DFT results

At the r2SCAN+rVV10 level, polar Pca2₁ Hf0.5Zr0.5O2 containing Y on 6.25% of cation sites together with compensating O-site vacancies on 1.56% of O sites ((111) layer under equibiaxial strain of -3%, one Hf15Zr15Y2O63 special quasi-random cell, domain-wall-free switching through Pbcm with oxygen displaced across the cation layers) (remark: this method missed its lab check; real films switch at far lower fields) shows a forward intrinsic coercive field (maximum-slope estimate from the switching path) of 14.2 MV/cm and a backward-switching intrinsic E_c, from the steepest gradient of the energy–polarization path of 13.4 MV/cm. According to r²SCAN, a Si dangling bond (backed by three Si, a centre of the Pb family) near the interface of Si2N2O on (001)-oriented Si (0.8 Å into the Si from interface 1, total charge 0, reaction: Si-H → bare Si + H in a nearby bond) (remark: one path at one site in one model; more than one step, with one saddle converged; only H's modes are counted; the same calculation in HSE06 missed its lab check) has a ΔE_ZPE‡ (forward, H) of -0.072 eV, a ZPE(TS) − ZPE(initial state), D isotope of -0.051 eV, a change in reverse barrier height due to zero-point energy, H case of -0.064 eV, a ΔE_ZPE,rev (D) of -0.045 eV, a zero-point energy contribution to ΔE of reaction, with hydrogen of -0.008 eV and a zero-point vibrational energy (ZPVE) correction to the energy of reaction, deuterium case of -0.006 eV.